Calculated properties

According to optPBE-vdW, triclinic TaZr3Si4C8 (#1) (remark: doubtful: it includes the strain energy of another functional's geometry) has an energy of mixing ΔE_mix (reference states: TaSiC2 and ZrSiC2, both in space group Cm) of -8.857 meV per atom.